Computed values

compound  symmetry  theory  remark  highest Γ-point phonon frequency [1/cm]
Cs₂ZrI₆O₁₈  R-3  DFT-r2SCAN  without LO-TO splitting  866